Computed values

Na₄FeO₃ (space group Cc, no. 9), neutral vacancy on the Na sublattice (V_Na) (site 4 of 4), 32-atom supercell | DD-RSH-CAM (remark: doubtful: the run may have ended in a false, metastable or unconverged electronic or spin state) | calculated widest DOS gap near the Fermi level EF 1.168 eV | calculated E_LUMO − E_HOMO 1.168 eV | net spin magnetization integrated over the cell 15 μ_B
Sn₃Ge₅ (space group Pmm2, no. 25), Bi-on-Sn substitution (Bi_Sn) (site 1 of 3), 1 of 12 replaced | r2SCAN+D3(BJ) | density of electronic states g(E) within roughly 0.4 eV on either side of the Fermi level 0.169 states/eV per atom
CdSn₆ZnO₈ (space group Pm, no. 6), neutral vacancy on the Sn sublattice (V_Sn) (site 2 of 6), 32-atom supercell | DFT (LDA) | density of electronic states g(E) within roughly 0.4 eV on either side of the Fermi level 0.132 states/eV per atom
Mo6PtAl (space group P-4m2), neutral Mo-on-Al antisite, 32-atom cell, from the pure elements | DFT-r2SCAN | E_f 1.4 eV
NbWTe₄ (space group P3̄m1, no. 164) | r2SCAN+SOC (remark: doubtful: a reported test of magnetic order or of stability may not show what is said of it) | density of electronic states g(E) within roughly 0.4 eV on either side of the Fermi level 0.454 states/eV per atom
MoNiCu₂(110) slab (space group P4mm, no. 99), 7.3 Å thick layer | DFT-r2SCAN | E_surf 2.3 J m⁻²
Mn2Ga2Sn, (0001) film, about 15 Å thick (on the ordered crystal's own axes), with Cd for the outermost Ga | DFT-PBEsol | calculated band gap Eg 0.0 eV
CuFeSb(112̄0) slab (space group R3m, no. 160), 6.1 Å thick layer | SOGGA (remark: doubtful: the cells may differ in a second way, such as a distortion that only some of them made, so their differences needn't come from the stated change) | work function Φ 4.6 eV